Calculated properties

Calculations on Cu on Ga's site next to Sn on Ga's site in zinc-blende GaAs in F-43m with hybrid DFT (HSE06) yield an E<sub>bind</sub> (positive means attraction) for (Cu<sub>Ga</sub>–Sn<sub>Ga</sub>) (q = 0) from Cu<sub>Ga</sub> (q = -1) + Sn<sub>Ga</sub> (q = +1) of 0.37 eV and an E<sub>bind</sub> (positive means attraction) for (Cu<sub>Ga</sub>–Sn<sub>Ga</sub>) (q = -1) from Cu<sub>Ga</sub> (q = -2) + Sn<sub>Ga</sub> (q = +1) of 0.60 eV.

Calculations on Ti on the Hf site neighboring Ga on the Hf site (Ti<sub>Hf</sub>–Ga<sub>Hf</sub>) in HZO (HfZrO<sub>4</sub>) in #7 (an ordered alloy) with PBE0 yield an E<sub>bind</sub> (positive means attraction) for (Ga<sub>Hf</sub>–Ti<sub>Hf</sub>) (q = 0) from Ga<sub>Hf</sub> (q = 0) + Ti<sub>Hf</sub> (q = 0) of 0.29 eV, an E<sub>bind</sub> (positive means attraction) for (Ga<sub>Hf</sub>–Ti<sub>Hf</sub>) (q = -1) from Ga<sub>Hf</sub> (q = -1) + Ti<sub>Hf</sub> (q = 0) of 0.20 eV, an E<sub>bind</sub> (positive means attraction) for (Ga<sub>Hf</sub>–Ti<sub>Hf</sub>) (q = -2) from Ga<sub>Hf</sub> (q = -1) + Ti<sub>Hf</sub> (q = -1) of -0.06 eV and an E<sub>bind</sub> (positive means attraction) for (Ga<sub>Hf</sub>–Ti<sub>Hf</sub>) (q = -3) from Ga<sub>Hf</sub> (q = -1) + Ti<sub>Hf</sub> (q = -2) of -0.16 eV.

Calculations on interstitial H neighboring a Si vacancy (H<sub>i</sub>–V<sub>Si</sub>) in 4H-silicon carbide in #186 with hybrid DFT (HSE06) (remark: v_Si–H_i can rearrange into a lower defect; v_Si can rearrange into a lower defect) yield an E<sub>bind</sub> (positive means attraction) for (V<sub>Si</sub>–H<sub>i</sub>) (q = 0) from V<sub>Si</sub> (q = -1) + H<sub>i</sub> (q = +1) of 3.96 eV, an E<sub>bind</sub> (positive means attraction) for (V<sub>Si</sub>–H<sub>i</sub>) (q = -1) from V<sub>Si</sub> (q = 0) + H<sub>i</sub> (q = -1) of 4.76 eV, an E<sub>bind</sub> (positive means attraction) for (V<sub>Si</sub>–H<sub>i</sub>) (q = -2) from V<sub>Si</sub> (q = -1) + H<sub>i</sub> (q = -1) of 3.81 eV and an E<sub>bind</sub> (positive means attraction) for (V<sub>Si</sub>–H<sub>i</sub>) (q = -3) from V<sub>Si</sub> (q = -2) + H<sub>i</sub> (q = -1) of 3.63 eV.

With hybrid DFT (HSE06), we obtain for W on the In site neighboring Mg on the Zn site (W<sub>In</sub>–Mg<sub>Zn</sub>) in IGZO (InGaZnO<sub>4</sub>) in #10 (an ordered alloy) (remark: Mg_Zn–W_In(+3) may not be converged; W_In(+3) may not be converged) an E<sub>bind</sub> (positive means attraction) for E<sub>F</sub> at the VBM of 0.03 eV and an E<sub>bind</sub> (positive means attraction) for E<sub>F</sub> at midgap of 0.03 eV.

Calculations on interstitial F neighboring Y on the Hf site (F<sub>i</sub>–Y<sub>Hf</sub>) in baddeleyite-type hafnium dioxide with PBE0 (remark: Y_Hf–F_i can rearrange into a lower defect; F_i can rearrange into a lower defect) yield an E<sub>bind</sub> (positive means attraction) for (Y<sub>Hf</sub>–F<sub>i</sub>) (q = -2) from Y<sub>Hf</sub> (q = -1) + F<sub>i</sub> (q = -1) of 0.24 eV.

With DFT (r2SCAN), we obtain for Zn on the In site neighboring C on the O site (Zn<sub>In</sub>–C<sub>O</sub>) in cubic indium sesquioxide (remark: the host may rearrange around C_O(+4)) an E<sub>bind</sub> (positive means attraction) for (C<sub>O</sub>–Zn<sub>In</sub>) (q = +3) from C<sub>O</sub> (q = +4) + Zn<sub>In</sub> (q = -1) of 2.77 eV.

With hybrid DFT (HSE06), we obtain for Si on the Al site neighboring Hf on the Al site (Si<sub>Al</sub>–Hf<sub>Al</sub>) in α-aluminium oxide in #167 (remark: Hf_Al–Si_Al(-4) can rearrange into a lower defect; some electrons of Hf_Al–Si_Al(-4) may be the host's own; some electrons of Si_Al(-3) may be the host's own) an E<sub>bind</sub> (positive means attraction) for (Hf<sub>Al</sub>–Si<sub>Al</sub>) (q = -4) from Hf<sub>Al</sub> (q = -1) + Si<sub>Al</sub> (q = -3) of 2.20 eV.

With hybrid DFT (HSE06), we obtain for P on N's site next to Sc on Ga's site in wurtzite GaN in P63mc (remark: P_N–Sc_Ga(+6) can rearrange into a lower defect; P_N–Sc_Ga(+6) may not be converged) an E<sub>bind</sub> (positive means attraction) for (P<sub>N</sub>–Sc<sub>Ga</sub>) (q = +6) from P<sub>N</sub> (q = +1) + Sc<sub>Ga</sub> (q = 0) + 5 h⁺ of 0.23 eV.

With hybrid DFT (HSE06), we obtain for interstitial H neighboring C on the N site (H<sub>i</sub>–C<sub>N</sub>) in beta-silicon nitride an E<sub>bind</sub> (positive means attraction) for E<sub>F</sub> at the VBM of -0.85 eV, an E<sub>bind</sub> (positive means attraction) for E<sub>F</sub> at midgap of 2.19 eV, an E<sub>bind</sub> (positive means attraction) for E<sub>F</sub> at the CBM of -0.34 eV and an E<sub>bind</sub> (positive means attraction) for neutral defects of 4.10 eV.

Calculations on a La vacancy neighboring Ge on the La site (V<sub>La</sub>–Ge<sub>La</sub>) in A-lanthanum(III) oxide with hybrid DFT (HSE06) (remark: the host may rearrange around Ge_La–v_La(0); Ge_La–v_La can rearrange into a lower defect; the host may rearrange around v_La(0)) yield an E<sub>bind</sub> (positive means attraction) for neutral defects of 3.35 eV.

With DFT (r2SCAN), we obtain for Li on the Ga site neighboring F on the O site (Li<sub>Ga</sub>–F<sub>O</sub>) in β-gallia an E<sub>bind</sub> (positive means attraction) for (F<sub>O</sub>–Li<sub>Ga</sub>) (q = +2) from F<sub>O</sub> (q = +1) + Li<sub>Ga</sub> (q = +1) of 0.35 eV, an E<sub>bind</sub> (positive means attraction) for (F<sub>O</sub>–Li<sub>Ga</sub>) (q = +1) from F<sub>O</sub> (q = +1) + Li<sub>Ga</sub> (q = 0) of 1.10 eV, an E<sub>bind</sub> (positive means attraction) for (F<sub>O</sub>–Li<sub>Ga</sub>) (q = 0) from F<sub>O</sub> (q = +1) + Li<sub>Ga</sub> (q = -1) of 1.39 eV and an E<sub>bind</sub> (positive means attraction) for (F<sub>O</sub>–Li<sub>Ga</sub>) (q = -1) from F<sub>O</sub> (q = +1) + Li<sub>Ga</sub> (q = -2) of 1.63 eV.

With hybrid DFT (HSE06), we obtain for interstitial H neighboring Ga on the Zn site (H<sub>i</sub>–Ga<sub>Zn</sub>) in zinc(II) oxide (ZnO) an E<sub>bind</sub> (positive means attraction) for (Ga<sub>Zn</sub>–H<sub>i</sub>) (q = +2) from Ga<sub>Zn</sub> (q = +1) + H<sub>i</sub> (q = +1) of -0.53 eV.

With hybrid DFT (HSE06), we obtain for an O vacancy neighboring Li on the Be site (V<sub>O</sub>–Li<sub>Be</sub>) in wurtzite beryllia (remark: some electrons of Li_Be–v_O(-4) may be the host's own; Li_Be–v_O(-4) has rearranged away from the named sites; Li_Be–v_O(-4) may not be converged; v_O(-3) has rearranged away from the named sites) an E<sub>bind</sub> (positive means attraction) for (Li<sub>Be</sub>–V<sub>O</sub>) (q = -4) from Li<sub>Be</sub> (q = -1) + V<sub>O</sub> (q = -3) of -1.33 eV.

With DFT (r2SCAN), we obtain for interstitial F neighboring P on the Si site (F<sub>i</sub>–P<sub>Si</sub>) in zinc-blende SiGe in #216 (an ordered alloy) (remark: P_Si–F_i(+2) can rearrange into a lower defect; P_Si(+1) can rearrange into a lower defect; F_i(+1) can rearrange into a lower defect; F_i can rearrange into a lower defect) an E<sub>bind</sub> (positive means attraction) for (P<sub>Si</sub>–F<sub>i</sub>) (q = +2) from P<sub>Si</sub> (q = +1) + F<sub>i</sub> (q = +1) of -0.26 eV.

With hybrid DFT (HSE06), we obtain for a P vacancy neighboring Cd on the In site (V<sub>P</sub>–Cd<sub>In</sub>) in indium(III) phosphide (InP) an E<sub>bind</sub> (positive means attraction) for E<sub>F</sub> at the VBM of 1.26 eV, an E<sub>bind</sub> (positive means attraction) for E<sub>F</sub> at midgap of 0.79 eV, an E<sub>bind</sub> (positive means attraction) for E<sub>F</sub> at the CBM of 0.25 eV and an E<sub>bind</sub> (positive means attraction) for neutral defects of 2.00 eV.

With hybrid DFT (HSE06), we obtain for Na on the Mg site neighboring N on the O site (Na<sub>Mg</sub>–N<sub>O</sub>) in magnesia (MgO) an E<sub>bind</sub> (positive means attraction) for (N<sub>O</sub>–Na<sub>Mg</sub>) (q = +3) from N<sub>O</sub> (q = +3) + Na<sub>Mg</sub> (q = 0) of 2.26 eV, an E<sub>bind</sub> (positive means attraction) for (N<sub>O</sub>–Na<sub>Mg</sub>) (q = 0) from N<sub>O</sub> (q = +1) + Na<sub>Mg</sub> (q = -1) of 0.70 eV, an E<sub>bind</sub> (positive means attraction) for (N<sub>O</sub>–Na<sub>Mg</sub>) (q = -1) from N<sub>O</sub> (q = 0) + Na<sub>Mg</sub> (q = -1) of 0.14 eV and an E<sub>bind</sub> (positive means attraction) for (N<sub>O</sub>–Na<sub>Mg</sub>) (q = -2) from N<sub>O</sub> (q = -1) + Na<sub>Mg</sub> (q = -1) of -0.92 eV.

With hybrid DFT (HSE06), we obtain for interstitial H neighboring Hf on the Zr site (H<sub>i</sub>–Hf<sub>Zr</sub>) in m-zirconium oxide an E<sub>bind</sub> (positive means attraction) for Fermi level at the host's own trapped hole's level of 0.01 eV, an E<sub>bind</sub> (positive means attraction) for E<sub>F</sub> at midgap of 0.01 eV, an E<sub>bind</sub> (positive means attraction) for E<sub>F</sub> at the CBM of 0.01 eV and an E<sub>bind</sub> (positive means attraction) for neutral defects of -0.06 eV.

Calculations on Si on the Ge site neighboring F on the O site (Si<sub>Ge</sub>–F<sub>O</sub>) in α-quartz germanium oxide in #152 with PBE0 yield an E<sub>bind</sub> (positive means attraction) for (F<sub>O</sub>–Si<sub>Ge</sub>) (q = +1) from F<sub>O</sub> (q = +1) + Si<sub>Ge</sub> (q = 0) of 0.08 eV.

Calculations on Si on Hf's site next to a vacancy of Hf in HfSiO4 in I41/amd with PBE0 yield an E<sub>bind</sub> (positive means attraction) for (Si<sub>Hf</sub>–V<sub>Hf</sub>) (q = 0) from Si<sub>Hf</sub> (q = 0) + V<sub>Hf</sub> (q = 0) of 2.01 eV, an E<sub>bind</sub> (positive means attraction) for (Si<sub>Hf</sub>–V<sub>Hf</sub>) (q = -1) from Si<sub>Hf</sub> (q = 0) + V<sub>Hf</sub> (q = -1) of 2.73 eV and an E<sub>bind</sub> (positive means attraction) for (Si<sub>Hf</sub>–V<sub>Hf</sub>) (q = -2) from Si<sub>Hf</sub> (q = 0) + V<sub>Hf</sub> (q = -2) of 2.80 eV.

With DFT (r2SCAN), we obtain for interstitial Li neighboring C on the Si site (Li<sub>i</sub>–C<sub>Si</sub>) in α-quartz silicon dioxide in #154 (remark: C_Si–Li_i can rearrange into a lower defect) an E<sub>bind</sub> (positive means attraction) for (C<sub>Si</sub>–Li<sub>i</sub>) (q = +1) from C<sub>Si</sub> (q = 0) + Li<sub>i</sub> (q = +1) of 0.17 eV and an E<sub>bind</sub> (positive means attraction) for (C<sub>Si</sub>–Li<sub>i</sub>) (q = 0) from C<sub>Si</sub> (q = 0) + Li<sub>i</sub> (q = 0) of 2.00 eV.

With DFT (r2SCAN), we obtain for Si on Ga's site next to a vacancy of As in CuAu-I ordered InGaAs2 in P-4m2 (an ordered alloy) an E<sub>bind</sub> (positive means attraction) for (Si<sub>Ga</sub>–V<sub>As</sub>) (q = +2) from Si<sub>Ga</sub> (q = +1) + V<sub>As</sub> (q = +1) of -0.61 eV.

Calculations on a Pt-vacancy complex (V<sub>Si</sub>–Pt<sub>Si</sub>) in silicon (Si) with hybrid DFT (HSE06) yield an E<sub>bind</sub> (positive means attraction) for (Pt<sub>Si</sub>–V<sub>Si</sub>) (q = -2) from Pt<sub>Si</sub> (q = -1) + V<sub>Si</sub> (q = -1) of 4.13 eV.

Calculations on C on N's site next to a vacancy of B in BN in F-43m with PBE0 (remark: C_N–v_B(-3) may not be converged; C_N–v_B can rearrange into a lower defect) yield an E<sub>bind</sub> (positive means attraction) for (C<sub>N</sub>–V<sub>B</sub>) (q = -3) from C<sub>N</sub> (q = -1) + V<sub>B</sub> (q = -2) of -0.84 eV.

With hybrid DFT (HSE06), we obtain for an Y vacancy neighboring F on the O site (V<sub>Y</sub>–F<sub>O</sub>) in cubic yttrium(III) oxide (remark: the host may rearrange around F_O–v_Y(+2); the host may rearrange around v_Y(+1)) an E<sub>bind</sub> (positive means attraction) for (F<sub>O</sub>–V<sub>Y</sub>) (q = +2) from F<sub>O</sub> (q = +1) + V<sub>Y</sub> (q = +1) of 0.70 eV.

With hybrid DFT (HSE06), we obtain for Cl on Se's site next to a vacancy of Zn in zinc-blende ZnSe in F-43m (remark: the host may rearrange around Cl_Se–v_Zn(+1); the host may rearrange around v_Zn(+1)) an E<sub>bind</sub> (positive means attraction) for E<sub>F</sub> at the VBM of 0.69 eV.